1. isolated F adatom on an unsupported 1T-ZrSe2 monolayer: r2SCAN+rVV10 (remark: depends on the cell's size; not checked against measurements) neutral defect formation energy referenced to F2 gas -2.27 eV
2. substitutional N on the Se site in a freestanding puckered SnSe monolayer: HSE06 (remark: a lower bound, as the guest's own compounds aren't counted; not checked against measurements) E_f (q = 0, Sn-rich, μ_N from N2 gas) 2.12 eV, E_f (q = 0, Se-rich, μ_N from N2 gas) 2.91 eV
3. substitutional C on the Se site in a freestanding puckered GeSe monolayer: HSE06 (remark: a lower bound, as the guest's own compounds aren't counted; not checked against measurements) neutral-defect formation energy (germanium-rich, C from graphite) 3.68 eV, neutral-defect formation energy (selenium-rich, C from graphite) 4.04 eV
4. Te adatom on free-standing monolayer 2H-WTe2: HSE06 (remark: not checked against measurements) uncharged defect formation energy with solid tellurium as the reservoir 1.14 eV, formation energy of the neutral defect under W-rich conditions 1.34 eV, formation energy of the neutral defect under Te-rich conditions 1.14 eV
5. F_Se in free-standing monolayer InSe: rev-vdW-DF2 (remark: its spin or shape changed in this method; a lower bound, as the guest's own compounds aren't counted; not checked against measurements) E_f (q = 0, In-rich, μ_F from F2 gas) -2.34 eV, E_f (q = 0, Se-rich, μ_F from F2 gas) -1.45 eV
6. a vacancy of Se in free-standing monolayer WSe2 (2H) under 2% biaxial tension: rev-vdW-DF2 (remark: not checked against measurements) uncharged defect formation energy with solid selenium as the reservoir 3.04 eV, formation energy of the neutral defect under W-rich conditions 2.32 eV, formation energy of the neutral defect under Se-rich conditions 3.04 eV
7. selenium atom replacing molybdenum in a free-standing 2H-MoSe2 monolayer: rev-vdW-DF2 (remark: not checked against measurements) formation energy when neutral (from solid Se and bcc Mo) 5.00 eV, formation energy of the neutral defect under Mo-rich conditions 5.92 eV, formation energy of the neutral defect under Se-rich conditions 3.15 eV
8. vanadium on Mo's site in free-standing monolayer MoS2 (2H) under 2% biaxial tension: HSE06 (remark: a hybrid suits the metal reservoir poorly; a lower bound, as the guest's own compounds aren't counted; not checked against measurements) formation energy at q = 0 under molybdenum-rich conditions with body-centered cubic vanadium as the V source 0.18 eV, formation energy at q = 0 under sulfur-rich conditions with body-centered cubic vanadium as the V source -2.70 eV
9. P on Se's site in free-standing monolayer GaSe: HSE06 (remark: a lower bound, as the guest's own compounds aren't counted; not checked against measurements) formation energy of the neutral defect under Ga-rich conditions, with P from black P 0.44 eV, formation energy of the neutral defect under Se-rich conditions, with P from black P 1.86 eV
10. Sb on Sn's site beside a vacancy of S in free-standing monolayer 1T-SnS2: r2SCAN+rVV10 (remark: not checked against measurements) formation energy when neutral (from solid Sb, α-Sn and α-S) 2.58 eV
11. Sn on B's site beside Cl on N's site in free-standing monolayer h-BN: r2SCAN+rVV10 (remark: depends on the cell's size; a lower bound, as the guest's own compounds aren't counted; not checked against measurements) formation energy when neutral (B-rich, with Sn from α-Sn and Cl from Cl2 gas) 4.02 eV, formation energy when neutral (N-rich, with Sn from α-Sn and Cl from Cl2 gas) 4.02 eV
12. P_S–V_S complex with the vacancy across the layer in free-standing monolayer 2H-WS2: r2SCAN+rVV10 (remark: not checked against measurements) formation energy when neutral (from black P and α-S) 5.12 eV
13. Mn_Hf point defect in suspended monolayer 1T-HfS2: r2SCAN+rVV10 (remark: a lower bound, as the guest's own compounds aren't counted; not checked against measurements) formation enthalpy of the neutral defect, ΔHf(q = 0), Hf-rich, Mn chemical potential set by α-Mn 3.45 eV, formation enthalpy of the neutral defect, ΔHf(q = 0), S-rich, Mn chemical potential set by α-Mn -1.76 eV
14. O2_Se in free-standing monolayer 1T-PtSe2: r2SCAN+rVV10 (remark: depends on the cell's size; a lower bound, as the guest's own compounds aren't counted; not checked against measurements) E_f (q = 0, Pt-rich, μ_O from O2 gas) -0.91 eV, E_f (q = 0, Se-rich, μ_O from O2 gas) -0.38 eV
15. S on Se's site in free-standing monolayer 1T-HfSe2: r2SCAN+rVV10 (remark: not checked against measurements) formation energy when neutral (from α-S and solid Se) -0.41 eV
16. Ta_Zr point defect in suspended monolayer 1T-ZrS2: rev-vdW-DF2 (remark: a lower bound, as the guest's own compounds aren't counted; not checked against measurements) formation energy at q = 0 under zirconium-rich conditions with body-centered cubic tantalum as the Ta source 2.01 eV, formation energy at q = 0 under sulfur-rich conditions with body-centered cubic tantalum as the Ta source -2.68 eV